DFT results

[DFT-PBEsol] Pb₂HfSnO₆ in I4/m, #87: calculated band gap = 2.30 eV
[DFT (LDA)] CuC₆ in P6/mmm, #191: calculated band gap = 0.00 eV
[optB86b-vdW] Sr₂NbTiO₆ in P4/mmm, #123, at 8 GPa: calculated band gap = 0.00 eV
[DFT-r2SCAN] ordered AlSe₀.₅S₀.₅ in Pmn2₁, #31: calculated band gap = 2.06 eV
[vdW-DF-cx] ordered In₀.₂Ga₀.₈P₀.₂Sb₀.₈ in R3m, #160, +3% biaxial strain in the (10-10) plane, other dimensions held: calculated band gap = 0.00 eV
[DFT (LDA)] ordered In₀.₃₇₅Al₀.₆₂₅P in P3m1, #156: calculated band gap = 1.12 eV
[DFT-HSE06] SnAsO₃ in Fm3̄m, #225: calculated band gap = 1.22 eV
[DFT-PBE] SnRuN₂ in R3m, #160: calculated band gap = 0.00 eV